DFT results

compound & system & theory & electron affinity [eV] \\
\hline
SnS$_{2}$ & atomically thin sheet & r²SCAN & 5.17 \\
MnBi2Te4 & sheet & PBE+D3(BJ) & 4.07 \\